## AlRh$_2$Y$_2$ (Immm, orthorhombic)
DFT (r2SCAN) results
mean interband ε2 from 800 to 2500 nm: 33

## Al$_3$AuIrNiZr$_3$ (P$\bar{6}$, hexagonal)
DFT (r2SCAN) results
mean interband ε2 from 800 to 2500 nm: 33

## CCoNiY$_2$ (P4/mmm, tetragonal)
DFT (r2SCAN) results
mean interband ε2 from 800 to 2500 nm: 27

## BiGeSc$_4$Se$_2$ (P2/m, monoclinic)
DFT (r2SCAN) results
mean interband ε2 from 800 to 2500 nm: 8.1

## Y2Rh5SnSi2 (P4/mbm)
DFT (r2SCAN) results
mean interband ε2 from 800 to 2500 nm: 25

## BaPd (Cmcm)
DFT (r2SCAN) results
mean interband ε2 from 800 to 2500 nm: 23

## AuSbY (P3m1, trigonal)
r2SCAN+rVV10 results
mean interband ε2 from 800 to 2500 nm: 9.9

## GeSbY$_2$ (Cmcm, orthorhombic)
r2SCAN+rVV10 results
mean interband ε2 from 800 to 2500 nm: 19

## AgMoZn$_2$ (P4/mmm, tetragonal)
DFT (r2SCAN) results
mean interband ε2 from 800 to 2500 nm: 26

## Ga$_3$OZr$_5$ (P6$_3$/mcm, hexagonal)
DFT (r2SCAN) results
mean interband ε2 from 800 to 2500 nm: 31

## Rh$_4$Si$_2$Zn (P4/mmm, tetragonal)
DFT (r2SCAN) results
mean interband ε2 from 800 to 2500 nm: 16

## Ag$_4$CuPd$_7$ (P$\bar{3}$m1, trigonal)
DFT (r2SCAN) results
mean interband ε2 from 800 to 2500 nm: 32